DFT results

Task: estimate the HSE06 result for monoclinic Fe3Ni3B2 (P21).
Answer: calculated energy band gap 0.00 eV

Q: What does r2SCAN give for rhombohedral Ag2Zn3Al3 (R32)?
A: The mean atomic volume is 15.8 Å³ per atom.

Q: What does r2SCAN give for orthorhombic NbPtAu (Cmcm)?
A: The formation energy is -0.39 eV atom⁻¹.

Q: What does r2SCAN give for orthorhombic SrCaGe3 (Cmcm)?
A: The plasma energy ħω_p is 3.40 eV, the rms Fermi velocity ⟨v_F²⟩^(1/2) is 5.84 ×10⁵ m/s, the ρ0 × λ is 26.6 ×10⁻¹⁶ Ω m², the minimum plasma energy ħω_p is 2.33 eV, the largest intraband plasma frequency is 4.18 eV and the resistivity × MFP along the best axis is 18.8 ×10⁻¹⁶ Ω m².